Computed values

Task: estimate the r2SCAN result for Ga2O3 (space group R-3).
Answer: bulk modulus B0 187 GPa
When Ga2O3 (β, C2/m) is measured, the bulk modulus is 185 GPa (Voigt average from measured single-crystal stiffnesses).

Q: What does PET-OMat-S (machine-learned potential) give for YSc5Al4 (space group P4/mmm)?
A: The bulk modulus B0 is 64 GPa.

Task: estimate the PET-OMat-S (machine-learned potential) result for SrCaAu2Zn (space group Imm2).
Answer: bulk modulus B0 48 GPa

Task: estimate the PBEsol result for Ti6BP2 (space group P-62m).
Answer: bulk modulus B0 175 GPa

Q: What does PBEsol give for TaRh (space group P4/mmm)?
A: The bulk modulus B0 is 262 GPa.

Task: estimate the PET-MAD-S 1.6+D3(BJ) (machine-learned potential) result for TlGaSSe (space group P6_3mc).
Answer: bulk modulus B0 30 GPa

Q: What does PBEsol give for InGaAlN3 (space group P3m1)?
A: The bulk modulus B0 is 168 GPa.

Task: estimate the HSE12s result for Zr2NiZn (space group P4/mmm).
Answer: bulk modulus B0 124 GPa

Q: What does PBEsol give for CaPtBr6 (space group R-3)?
A: The bulk modulus B0 is 27 GPa.

Q: What does HISS give for CsNa2ScCl6 (space group R3)?
A: The bulk modulus B0 is 15 GPa.

Task: estimate the PBEsol result for AgIrCu (space group P4/nmm).
Answer: bulk modulus B0 200 GPa

Task: estimate the PBEsol result for CsCdYF6 (space group P312).
Answer: bulk modulus B0 24 GPa

Task: estimate the PBEsol result for CdLuAsS (space group R3m).
Answer: bulk modulus B0 52 GPa

Q: What does PBEsol give for Ba2AuP (space group Fm-3m)?
A: The bulk modulus B0 is 44 GPa.

Task: estimate the PBEsol result for PbGe3Si8 (space group P3m1).
Answer: bulk modulus B0 77 GPa

Task: estimate the PET-MAD-S 1.6 (machine-learned potential) result for Ca4Mg2SbAsBi2 (space group Cm).
Answer: bulk modulus B0 37 GPa